{"compound": "W8Ge2GaSi13", "space_group": "I4mm, no. 107", "system": "pair in the close arrangement", "method": "r²SCAN+SOC", "DOS within ~0.4 eV of EF [states/eV per atom]": 0.192}
{"compound": "Sr4IrPd intermetallic", "space_group": "C2/c, no. 15", "system": "(001) surface, 12.8 Å thick", "method": "PET-MAD-S 1.6 (machine-learned potential)", "E_surf [J/m^2]": 0.4}
{"compound": "Sc6PtSe2", "space_group": "P-62m", "system": "(10-10) surface, 19.4 Å film", "method": "r²SCAN+SOC", "WF [eV]": 3.3}
{"compound": "Mn2Fe3Pd3Ni2 intermetallic", "space_group": "P4mm, no. 99", "system": "(110) surface, 3.8 Å thick", "method": "HSE06", "remark": "not the ground state; doubtful: it includes the strain energy of another functional's geometry", "E_surf [J/m^2]": 1.5}